Simulation summary

crystal & space group & theory & result \\
\hline
BaZrH2Cl8 & P-1 & r²SCAN+rVV10 & energy above the convex hull 47 meV per atom; E$_{coh}$ per atom 3.78 eV/atom; ρ 2.72 g/cm^3 \\
BaTc(PO4)2 & C2/m & r²SCAN & average Bader charge of Ba 1.72 e; average Bader charge of Tc 2.29 e; average Bader charge of P 3.88 e; average Bader charge of O -1.47 e \\